Simulation summary

crystal; symmetry; system; functional; remark; Huang Rhys factor (charge +1, from the geometry of charge 0); effective phonon energy (charge +1, along the +1/0 configuration coordinate) [meV]; Huang Rhys factor (charge 0, from the geometry of charge +1); effective phonon energy (charge 0, along the +1/0 configuration coordinate) [meV]; emission width at 0 K (electron capture at charge +1) [eV]; emission width at 0 K (hole capture at charge 0) [eV]
α-quartz silicon dioxide; No. 154; silicon-site antimony, total spin moment of 0 μB in the +1 charge state and 1 μB in the 0 charge state; HSE06; "one vibration describes it poorly; such values missed their lab check"; 79; 22; 52; 27; 0.50; 0.63